Computed values

1. Cd4PbS3Se2 in C2/m: DFT (r2SCAN) average volume per atom 22.6 A^3/atom
2. CoPt2Sc3 in P4/mmm: DFT (LDA) near-Fermi-level density of states (DOS, window half-width ≈ 0.2 eV) 0.632 states/eV per atom, spin polarization P close to the Fermi level -4.48 %, maximum local spin moment 0.346 Bohr magnetons
3. antifluorite GeMg2: rSCAN calculated E_gap 0.40 eV; vs experiment: band gap = 0.55 eV (cubic)
4. CoReTi4 in Cmmm: DFT (r2SCAN) average volume per atom 14.9 A^3/atom
5. Ga3Hf5 in P63/mcm, under biaxial strain of +1.6% in the (0001) plane, other dimensions fixed: DFT (r2SCAN) near-Fermi-level density of states (DOS, window half-width ≈ 0.4 eV) 0.681 states/eV per atom, strain energy per atom 10.02 meV/atom, mean in-plane stress (negative in compression) 5.099 GPa
6. LiZn2ScO4 in I-4: DFT (r2SCAN) ΔE relative to the I-42m configuration -0.749 meV/atom
7. As2O2S in P1: GW (G0W0 from HSE06) calculated E_gap 4.49 eV
8. Co3Pd5 in P4/mmm: DFT (r2SCAN) net magnetic moment μ 0.97 μB per atom
9. Rb4CdZnSn2 in C2/m: SG4 formation energy -0.13 eV per atom
10. BaAg2ZnPb in Imm2: DFT-PBEsol K_0 53 GPa
11. BGaIn2P4 in I-42m: MS1 formation energy -0.17 eV per atom
12. CuGaSiTe4 in I-4: hybrid DFT (HSE06) calculated E_gap 1.83 eV
13. Sr2CN2H2 in P-3m1: DFT (r2SCAN) CBM effective mass 0.87 m0
14. Dy2O2Se in P-3m1: DFT-PBEsol formation energy -3.06 eV per atom
15. Kr in Fm-3m: DFT (r2SCAN) onset of the high-absorption region (α ≥ 10/μm) 8.687 eV, reflectance (589 nm) 2.524 %, n(589 nm) 1.378, imaginary part of the refractive index at 589 nm 0.000, n(193 nm) 1.474, imaginary part of the refractive index at 193 nm 0.000; vs experiment: Kr (solid, Fm-3m): refractive index = 1.367 (at 589 nm, 67 K)
16. Rh3Ni5 in I-4m2: TM near-Fermi-level density of states (DOS, window half-width ≈ 0.2 eV) 1.481 states/eV per atom, spin polarization P close to the Fermi level -29.46 %, maximum local spin moment 0.730 Bohr magnetons